Task: estimate the GGA-PBE result for ZrTi2N3 (Immm).
Answer: electronic DOS in a window of about ±0.2 eV centered on the Fermi energy 0.422 states/eV per atom

Q: What does LAK give for O-site F (6-fold site) in Sr2ZrRuO6 (I4/m) (x_F = 8.33%)?
A: The electronic DOS in a window of about ±0.4 eV centered on the Fermi energy is 0.161 states/eV per atom, the degree of spin polarisation around EF is -96.74 %, the M_tot per cell is 3 μ_B and the highest spin magnetic moment among all atomic sites is 1.456 μ_B.

Q: What does PW91 give for ordered Zr0.25Ti0.75Li (I4mm)?
A: The longitudinal wave velocity of the polycrystalline aggregate is 4.511 km s⁻¹, the shear sound speed (polycrystalline) is 2.470 km s⁻¹ and the Debye temperature from elastic constants is 306.7 K.

Q: What does GGA-PBEsol give for the (001) surface of Fe2CoPt (Cmcm) (6.1 Å film)?
A: The electronic DOS in a window of about ±0.2 eV centered on the Fermi energy is 0.919 states/eV per atom, the degree of spin polarisation around EF is -59.08 % and the highest spin magnetic moment among all atomic sites is 3.048 μ_B.

Task: estimate the GGA-PBEsol result for Al2Ru(110) surface (Fm-3m) (8.2 Å thick).
Answer: electronic DOS in a window of about ±0.2 eV centered on the Fermi energy 0.577 states/eV per atom

Task: estimate the PW91 result for LaRh3B (Pm-3m) (remark: doubtful).
Answer: electronic DOS in a window of about ±0.4 eV centered on the Fermi energy 0.560 states/eV per atom

Task: estimate the PET-OMAD-S (machine-learned potential) result for ordered Na0.25Li0.75H (Pm-3m).
Answer: GH 22.38 GPa, Hill-averaged Young's modulus 56.38 GPa and E_mix (ref. LiH and NaH, both Fm-3m) 59.33 meV/atom

Q: What does r²SCAN give for the neutral Zn vacancy (site 2 of 3) in MgZn5O6 (R3) (24 atoms per supercell)?
A: The average outward displacement of the defect's nearest neighbors is 0.206 Å and the max. displacement of host atoms is 0.220 Å.

When InSb (zincblende, F-43m) is measured, the electron affinity is 4.59 eV (298 K).
Task: estimate the HSE06 result for wurtzite indium antimonide(10-10) surface (15.9 Å thick).
Answer: EA 3.83 eV

Q: What does RPBE give for a 2D slab of NbSSe (remark: doubtful)?
A: The electronic DOS in a window of about ±0.4 eV centered on the Fermi energy is 0.685 states/eV per atom.

Q: What does r²SCAN give for HfZrCN(11-20) surface (R3m) (6.5 Å thick) (remark: doubtful: it includes the strain energy of another functional's geometry)?
A: The surface energy per unit area is 3.32 J m⁻².

Task: estimate the r²SCAN result for CsCl-type ruthenium aluminide(110) surface (4.2 Å thick) (remark: doubtful: it includes the strain energy of another functional's geometry).
Answer: surface energy per unit area 2.54 J m⁻²

Q: What does PBE+D3(BJ) give for a 2D slab of FeCoO4 (P2/m) (1L nanosheet)?
A: The cleavage energy Ecl is 0.28 J m⁻².

Task: estimate the GGA-PBEsol result for the (100) surface of Si2CGe (Pmn21) (5.1 Å film).
Answer: surface energy per unit area 1.39 J m⁻²

Task: estimate the WC result for ordered W0.6Mo0.4Si2(010) surface (Fmmm) (7.8 Å thick).
Answer: work function 4.45 eV

Q: What does optB88-vdW give for In2Ga2BAlAs6 (Cm)?
A: The ΔHf is -0.21 eV per atom.